Calculated properties

Formula & Case & Functional & Entropy relative to the separated reactants at 298 K and 1 bar [J/(mol K)] & Ru–I bond length (additional bond between the reactants) [Å] & MBO(Ru–I) for the additional bond between reactants 1 and 2 & sum of Hirshfeld charges on the atoms of the first reactant [e] \\
\hline
product complex of the gas-phase ligand exchange Ru(Me-amd)2(CO)2 + SiH2I2 → Ru(Me-amd)I(CO)2 + SiH2IN(C(CH3)(NCH3))(CH3) & singlet; Me-amd: N,N'-dimethylacetamidinate & ωB97X-D3(BJ) & -191.0 & 2.77 & 0.53 & 0.23 \\